inward hopping of O at the Ru (101̄1) facet, initial state: most stable surface site, final state: most stable subsurface site down to 2.15 Å, moving atom: the most weakly adsorbed of 3 O per cell (4.5 nm⁻²), others remain adsorbed by r2SCAN+rVV10 + harmonic transition-state theory on rescaled rev-vdW-DF2 geometries and vibrations (remark: not checked against measurements) → log₁₀ k (T = 200 °C, k in s⁻¹) -20.2, log₁₀ k (T = 300 °C, k in s⁻¹) -14.5, log₁₀ k (T = 400 °C, k in s⁻¹) -10.5
pristine Si₀.₅Ge₀.₅(100) with buckled dimers in a p(2×2) arrangement, surface Si atom (bonded to 2 Si and Ge, and to N of the adsorbate; 0.7 Å below the adsorbate-free surface's top heavy atom) beside intact adsorbed NH3, adsorbate coverage of 0.82 per nm² by r2SCAN+rVV10 (remark: one random arrangement of the alloy) → minimum bond distance r_min(Si–Si) 2.35 Å, largest bonded Si–Si distance 2.36 Å, Si–Ge bond length 2.51 Å, Si–N(ads) bond length 1.96 Å
Si₂Cl₆* → SiCl₂SiCl₃* + Cl* on Si-terminated NiSi₂(111) with 15.6 Si/nm² preadsorbed, slab cell with a surface area of 1.15 nm² by rev-vdW-DF2 (remark: this method missed its lab check on clean surfaces' barriers; it binds differently on the clean surface) → ΔE_TS relative to the clean surface (gas-phase reference for both) -0.02 eV
terbium-doped tetragonal HfO₂ (space group P42/nmc) with Tb on 6.25% of its cation sites and compensating vacancies on 1.56% of its O sites, zero stress, one Hf₃₀Tb₂O₆₃ special quasirandom structure (SQS) by r²SCAN (remark: the same calculation in r2SCAN+rVV10 missed its lab check; the tetragonal cell is distorted, and is tetragonal only on average; functionals disagree widely; the atoms moved further after the cell was relaxed, which leaves some stress) → mean static relative permittivity at constant strain 44.0, lowest eigenvalue of the clamped static dielectric tensor 19.8, intermediate principal static dielectric constant at constant strain 40.3, ε_max^S (static, largest principal value) 71.8
MgO(100) clean surface, reaction AlMe3 → AlMe2* + Me* (dissociative adsorption), in-plane supercell area 1.41 nm² by transition-state theory on r2SCAN+rVV10 (remark: this method missed its lab check on barriers) → common logarithm of the rate constant in s⁻¹ for the adsorbed reactant to cross the barrier at 100 °C -15.2, common logarithm of the rate constant in s⁻¹ for the adsorbed reactant to cross the barrier at 200 °C -9.1, common logarithm of the rate constant in s⁻¹ for the adsorbed reactant to cross the barrier at 300 °C -5.2, common logarithm of the rate constant in s⁻¹ for the adsorbed reactant to cross the barrier at 400 °C -2.4
amorphous In-Ga-Zn oxide (In:Ga:Zn = 3:2:1), O atom (bonded to 2 In and 2 Ga; 3.99 Å from the defect) at an O vacancy holding one H (charge -1; as H on metal; the missing O was bonded to 2 In and 2 Ga; nearest metals Ga at 1.7 Å, Ga at 1.9 Å, In at 2.9 Å, In at 3.4 Å and In at 3.4 Å) by r²SCAN (remark: such values missed their lab check; a learned potential made the glass; it may ionize in a larger cell; metals trap two of the electrons, and in HSE06 such forms are almost never as stable as charge +1; includes a lasting rearrangement of the glass) → ¹⁷O quadrupolar coupling constant C_Q -3.42 MHz, quadrupole asymmetry parameter η 0.36
alpha-GaN, B–Mn complex (B_Ga–Mn_Ga), charge 0, spin 2, about C1 symmetry, nucleus: B with 4 N at 1.62 to 1.68 Å, part of the defect, 3.14 Å from the atom with the most spin by r2SCAN on HSE06 geometries → boron-11 quadrupole coupling constant (QCC) -0.24 MHz, spin-up minus spin-down electron count in the atom's Voronoi cell 0.015 electrons
SiO₂ (amorphous, surface OH: 4.1 nm⁻²), gain peak (mostly the O-C stretch of CH2 bonded to C and O) in the infrared difference spectrum (after less before, reacting groups only, field normal to the surface, 20 cm-1 line width) of the step O-H* + SiMe3(OEt) → O-SiMe2(OEt)* + CH4, 1.5 nm² per periodic cell by r2SCAN+rVV10 (remark: such values missed their lab check in r2SCAN+rVV10; one small patch, and a learned potential made the glass; the product may have lower forms) → harmonic wavenumber 1043 cm-1
zinc blende GaAs, Cr at the Ga position (Cr_Ga), 0 charge state, S = 3/2, near-C3v symmetry by HSE06 → combined contribution of all arsenic atoms to the net spin magnetisation -0.62 electrons, combined contribution of all chromium atoms to the net spin magnetisation 3.57 electrons, combined contribution of all gallium atoms to the net spin magnetisation 0.05 electrons
aqueous SiF3-SiH2BH3⁻, reactant, before attack at the bond written as a dash by B3LYP-D4/C-PCM (remark: continuum solvation is poor at so high a charge) → distance between the central Si and the leaving Si 2.332 Å
SiH₄(a) → SiH₃(a) + H(a) on Si-terminated TaSi₂(101̄2) predosed to a coverage of 6.5 I atoms/nm², slab cell with a surface area of 1.53 nm² by harmonic transition-state theory on rev-vdW-DF2 (remark: this method missed its lab check on clean surfaces' barriers; the surface itself rearranges; an adsorbed state may be short-lived; the barrier may be far too high, as the path may not begin at the reactant's lowest pose; the layer rearranges into a higher form than its reference, and a lower one may exist; the search may have missed a lower arrangement of the layer; getting through the layer probably has a higher barrier) → lg(k_fwd/s⁻¹) at 200 °C -0.5, lg(k_fwd/s⁻¹) at 300 °C 1.3, lg(k_fwd/s⁻¹) at 400 °C 2.6
Cu [Fm3̄m], decohesion at a (100) layer of interstitial hydrogen atoms, hydrogen sheet concentration 3.92/nm², equivalent to 1 in every 4 primitive planar cells, neutral supercell, split at an interlayer distance of 1.79 Å by r²SCAN → rigid decohesion energy at an opening of 0.25 Å 0.238 J/m^2, rigid decohesion energy at an opening of 0.45 Å 0.621 J/m^2, rigid decohesion energy at an opening of 0.55 Å 0.833 J/m^2, rigid decohesion energy at an opening of 0.65 Å 1.045 J/m^2, rigid decohesion energy at an opening of 0.9 Å 1.540 J/m^2, rigid decohesion energy at an opening of 1.4 Å 2.280 J/m^2
amorphous indium-gallium oxide (1:5 In:Ga), Ga atom (bonded to 4 O; to 5 O without the defect; 3.02 Å from the defect) at an O vacancy (charge +2; the missing O was bonded to 1 In and 2 Ga; nearest metals Ga at 1.7 Å, Ga at 2.3 Å, In at 2.5 Å, Ga at 3.0 Å and Ga at 3.2 Å) by r²SCAN (remark: not checked against measurements; a learned potential made the glass; without the cell's charged background, about 0.2 eV higher per unit of positive charge; with the core hole its sign may differ) → initial-state chemical shift of the Ga 1s binding energy from its mean in the defect-free film 0.32 eV, Ga 1s binding energy shift without final-state effects, relative to the same atom in the absence of the defect 0.07 eV
amorphous gallium-zinc oxide (1:2 Ga:Zn), Ga atom (with a share of the trapped electrons; neighbours O at 1.92, 1.92 and 1.98 Å; nearest metal Zn at 2.62 Å; 3.78 Å from the defect) at an O vacancy holding one H (charge -1; as H on metal; the missing O was bonded to 4 Zn; nearest metals Zn at 1.7 Å, Zn at 2.0 Å, Zn at 2.3 Å, Zn at 2.7 Å and Zn at 3.3 Å) by HSE06 ΔSCF on r2SCAN geometries (remark: not checked against measurements; a learned potential made the glass; it may ionize in a larger cell; metals trap two of the electrons, and in HSE06 such forms are almost never as stable as charge +1; includes a lasting rearrangement of the glass; without the cell's charged background, about 0.2 eV higher per unit of positive charge) → Ga 2p core-level shift (CLS) from the mean Ga binding energy in the pristine film -1.21 eV
Fd-3m diamond containing 2.8×10²¹ cm⁻³ of substitutional In (1.56% of all C sites), periodic dopants in charge state q = 0, undoped lattice parameters from r2SCAN, w/o SOC by r²SCAN (remark: not checked against measurements) → CBM shift upon doping, with host-core alignment 0.050 eV, CBM spectral weight 88 %, CBM weight on In 3.5 %, E_c(minority spin) − E_c(majority spin) 0.020 eV
Ga₂O₃ in the amorphous phase, Ga atom (bonded to 5 O; 3.83 Å from the defect) at an O vacancy (charge +2; the missing O was bonded to 3 Ga; nearest metals Ga at 1.7 Å, Ga at 2.0 Å, Ga at 2.8 Å, Ga at 3.3 Å and Ga at 3.3 Å) by r²SCAN (remark: not checked against measurements; a learned potential made the glass; includes a lasting rearrangement of the glass; without the cell's charged background, about 0.2 eV higher per unit of positive charge; with the core hole its sign may differ) → initial-state chemical shift of the Ga 1s binding energy from its mean in the defect-free film -0.34 eV, Ga 1s binding energy shift without final-state effects, relative to the same atom in the absence of the defect 0.07 eV
fluorinated monoclinic HfO2(001), with 7.6 bridging F per nm², surface Hf atom (bonded to 4 O and 2 F, and to O of the adsorbate; 1.1 Å below the adsorbate-free surface's top heavy atom) beside adsorbed atomic O, coverage 0.95 per nm² by r2SCAN on r2SCAN+rVV10 geometries (remark: one of several forms of this termination; the surface is metastable, as it has a lower form) → Hf Bader charge (ground state) 2.67 e, atoms-in-molecules (AIM) charge on Hf with the core vacancy present and its charge counted 2.84 e
CoSi2 [Fm-3m], randomly placed Ni atoms on Co sites, 25.1 per 100 lattice sites, or 75% of the Co sites, atoms at rest, averaged over directions by r2SCAN + Kubo-Greenwood on PBEsol geometries (remark: the extrapolation to zero broadening is over 20% unsure; functionals differ widely on it) → ρ_res 4.1 micro-ohm cm, residual resistivity per unit defect concentration 0.16 μΩ cm per % of sites
Al₇BN₈ [Cm], As at the N position (As_N), ordered alloy, Wyckoff position 2a, neighbors: 1 B + 3 Al, mean distance 1.83 Å by r²SCAN (remark: this charge state isn't settled) → As–N nearest-neighbour bond length for charge +6 1.85 Å, displacement of As from the lattice site in charge state +6 1.63 Å, As–N nearest-neighbour bond length for charge +2 2.04 Å, displacement of As from the lattice site in charge state +2 0.22 Å, As–B nearest-neighbour bond length for charge +1 2.00 Å, displacement of As from the lattice site in charge state +1 0.06 Å
clean Pt(111) surface, surface Pt atom (bonded to 9 Pt, and to Ta of the adsorbate; 0.1 Å above the adsorbate-free surface's top heavy atom; one of 2 alike) beside the adsorbed product of the step TaCl5 → TaCl4* + Cl*, adsorbate coverage of 0.94 per nm² by r2SCAN+rVV10 (remark: the program warned about the relaxation's electronic state; the product may have lower forms) → minimum bond distance r_min(Pt–Pt) 2.69 Å, largest bonded Pt–Pt distance 2.85 Å, Pt–Ta(ads) bond length 2.59 Å
pristine NiAl(110), ordered monolayer of the amine C18H39N (R-NH2 → RNH2*, R = octadecyl), 1-molecule cell, 4.33 molecules/nm² by r2SCAN+rVV10 on rev-vdW-DF2 geometries (remark: this kind of calculation missed its lab check; such changes were mostly too negative) → overlayer-induced change in work function ΔW -2.99 eV
single Au adatom at a square-microfacet (A-type) step on the Ag(111) surface by RPBE (remark: the same calculation in r2SCAN+rVV10 missed its lab check on metal adatoms) → step-foot adsorption energy, E_ads = E(slab+atom) − E(slab) − E(atom) -2.508 eV
calcium-doped tetragonal Hf₀.₇₅Zr₀.₂₅O₂ (space group P42/nmc) with Ca on 6.25% of its cation sites and compensating vacancies on 3.12% of its O sites, zero stress, one Hf₂₃Zr₇Ca₂O₆₂ special quasirandom structure (SQS) by LDA (remark: not checked against measurements; the tetragonal cell is distorted, and is tetragonal only on average) → computed band gap E_g (counting any defect levels) 4.03 eV
an In vacancy with added 3 H near the interface of amorphous HfO2 on amorphous In2O3, 3.0 Å into the amorphous In2O3 from interface 1 by HSE06 (remark: one site in one model) → net spin moment, q = +6 0.00 μB